Calculated properties

| formula | space group | theory | optical anisotropy Δn | refractive index n |
|---|---|---|---|---|
| Li$_2$Br$_3$O$_2$(ClO$_2$) | P$\bar{1}$, triclinic | r2SCAN, of the electrons alone | 0.271 | 1.839 |